an NbOI2-type monolayer of TiOCl2, uniform polarization reversal at fixed lattice / r²SCAN (remark: not checked against measurements) / switching energy barrier 132.34 meV per 8-atom cell